Q: What does PBEsol give for Sr2YS3 in I4/mmm, tetragonal?
A: The specific surface energy of the easiest face in its most favourable termination is 0.42 J m⁻² and the work function of the most stable termination of the lowest-energy surface is 1.60 eV.